DFT (LDA) run on Sn2Ge8Se5STe4 in Amm2 (remark: doubtful: it includes the strain energy of another functional's geometry) finished: energy of formation = -0.16 eV per atom
PET-OMat-S (machine-learned potential) run on SrCa8Pd6 in R-3 finished: energy of formation = -0.56 eV per atom
PET-OMat-S+D3(BJ) (machine-learned potential) run on ordered W0.5Mo0.5S0.5Te0.5Se in Cm finished: energy of formation = -0.59 eV per atom
DFT-PBEsol run on strontium boride (SrB6) in Pm-3m finished: energy of formation = -0.44 eV per atom [lab value: formation enthalpy = -50.4 kcal/mol (298 K)]
PET-OMat-S (machine-learned potential) run on La2PtAl6Si4 in R-3m finished: energy of formation = -0.54 eV per atom
optB86b-vdW run on ordered Mg0.2Cd0.8Se0.4Te0.6 in R3m (remark: doubtful: it includes the strain energy of another functional's geometry) finished: energy of formation = -0.53 eV per atom
DFT-r2SCAN run on Sc5SbTe4 in I4/m finished: energy of formation = -1.28 eV per atom
DFT (LDA) run on ordered WHf0.5Ti0.5SiGe3 in C2 (remark: doubtful: it includes the strain energy of another functional's geometry) finished: energy of formation = -0.27 eV per atom
DFT-r2SCAN run on VGa4 in Im-3m finished: energy of formation = -0.10 eV per atom
DFT-PBEsol run on Zr3Zn3N in Fd-3m finished: energy of formation = -0.84 eV per atom
DFT (LDA) run on BaCuSeF in P4/nmm (remark: doubtful: it includes the strain energy of another functional's geometry) finished: energy of formation = -2.10 eV per atom
DFT-PBEsol run on Mg9InGa2 in P4/mmm finished: energy of formation = -0.08 eV per atom
optB88-vdW run on BaAlP2O8 in P-3m1 (remark: doubtful: it includes the strain energy of another functional's geometry) finished: energy of formation = -2.78 eV per atom
DFT-PBEsol run on BaAuSn in P-6m2 finished: energy of formation = -0.71 eV per atom
DFT-r2SCAN run on YAl5N6 in P2/m (remark: doubtful: it includes the strain energy of another functional's geometry) finished: energy of formation = -1.39 eV per atom
DFT-PBEsol run on cobalt distannide (CoSn2) in I4/mcm finished: energy of formation = -0.15 eV per atom
TPSS run on ordered Ga0.2Al0.8P0.8As0.2 in Imm2 (remark: doubtful: it includes the strain energy of another functional's geometry) finished: energy of formation = -0.58 eV per atom
PET-OMat-S (machine-learned potential) run on Ir12Co2Ru in I4/m finished: energy of formation = -0.01 eV per atom
r²SCAN+SOC run on In2Ga2BAs5 in Cm (remark: doubtful: it includes the strain energy of another functional's geometry) finished: energy of formation = -0.23 eV per atom
DFT (LDA) run on Ba3Sr3Mg3Zn2HgN3 in Pmmm (remark: doubtful: it includes the strain energy of another functional's geometry) finished: energy of formation = -0.49 eV per atom
DFT-PBEsol run on ordered SrMgSi0.5Sn0.5 in P2_1/m finished: energy of formation = -0.50 eV per atom
DFT (LDA) run on ordered Hf0.5Ti0.5Au in C2/m (remark: doubtful: it includes the strain energy of another functional's geometry) finished: energy of formation = -0.44 eV per atom
SevenNet-l3i5+D3(BJ) (machine-learned potential) run on MgB2F8 in C2/m finished: energy of formation = -3.10 eV per atom
DFT-r2SCAN run on CaPtAs in P-6m2 finished: energy of formation = -1.15 eV per atom
MACE-MPA-0 (machine-learned potential) run on RhSn2 in Fm-3m finished: energy of formation = -0.43 eV per atom
PET-MAD-S 1.6+D3(BJ) (machine-learned potential) run on B4P3As in P3m1 finished: energy of formation = -0.38 eV per atom
DFT-HSE06 run on La3NiInS7 in P6_3 (remark: not the ground state; doubtful: it includes the strain energy of another functional's geometry) finished: energy of formation = -1.80 eV per atom
DFT (LDA) run on In2AlN2As in Imm2 (remark: doubtful: it includes the strain energy of another functional's geometry) finished: energy of formation = -0.38 eV per atom
mBEEF run on ordered GeSe0.5Te0.5 in Pmc2_1 (remark: doubtful: it includes the strain energy of another functional's geometry) finished: energy of formation = -0.02 eV per atom
DFT-PBEsol run on In4Nb2VPO16 in Imm2 finished: energy of formation = -2.14 eV per atom
PET-OMat-S (machine-learned potential) run on NbMoSi in P-62m finished: energy of formation = -0.53 eV per atom
DFT-r2SCAN run on Fr2NiF4 in I4/mmm finished: energy of formation = -2.50 eV per atom